DFT results

According to vdW-DF-cx, F6Fe2LiNa (Amm2) (ferromagnetic) has a calculated band-gap energy of 0.00 eV.
At the HSE06@PBE level, InGa5N6 (Cm) (+3% uniaxial strain along [001], other dimensions held) shows a calculated band-gap energy of 2.08 eV.